r2SCAN+rVV10 run on hydroxylated α-cristobalite SiO2(101) (single silanols, 4.9 OH/nm²), band of the O-H stretch of weakly hydrogen-bonded OH bonded to Si (one mode per cell) at the reacting site before the step O-Hf(C5H5)(OH)2* + H2O → O-Hf(OH)3* + CpH (earlier: HfCp(NMe2)3 binds at O-H and loses NMe2 as HNMe2, then H2O replaces the grafted group's NMe2 with OH, releasing HNMe2 (twice)), supercell cross-section 1.6 nm² (remark: such values missed their lab check in r2SCAN+rVV10; rough for a hydrogen-bonded group) finished: fundamental frequency in the Morse oscillator model = 3454 cm^-1